Computed values

HSE06+D3(BJ) predicts that tetragonal AsPbTe2Zr2 (#115) has a theoretical energy band gap of 0.00 eV.